DFT results

According to HSE06, a Ga atom (bonded to 1 F at 1.76 Å and 3 N at 1.91 to 1.94 Å; bonded to the added F; 0.9 Å into the GaN from the interface at the Ga face (0001) of GaN) at a Ga dangling bond (backed by three N) with added F (charge 0; at the interface at the Ga face (0001) of GaN) in a stack of SiO2/GaN structure with polar interfaces (remark: one small model of the interface) has a ground-state intrinsic atomic orbital (IAO) charge on the gallium atom of 1.00 e.
According to HSE06, a Ga atom (bonded to 2 O at 1.90 to 2.04 Å and 2 N at 1.92 to 1.93 Å; bonded to the added O; 0.8 Å into the GaN from the interface at the Ga face (0001) of GaN) at an N vacancy with added O (charge +1; 1.5 Å into the GaN from the interface at the Ga face (0001) of GaN) in a stack of Al2O3/GaN(0001) interface (remark: one small model of the interface; the glass has partly ordered) has a ground-state intrinsic atomic orbital (IAO) charge on the gallium atom of 1.00 e.
According to HSE06, a Ga atom (bonded to 1 O at 1.83 Å and 2 As at 2.40 to 2.49 Å; 0.0 Å from the defect's centre; 0.8 Å into the In0.5Ga0.5As from the interface) at a Ga dangling bond (backed by two As and one O) (charge +1; 0.8 Å into the In0.5Ga0.5As from the interface) in a stack of overlayer of Al2O3 on (001)-oriented In0.5Ga0.5As terminated by cations (remark: one small model of the interface; the alloy is an ordered stand-in) has a ground-state intrinsic atomic orbital (IAO) charge on the gallium atom of 0.63 e.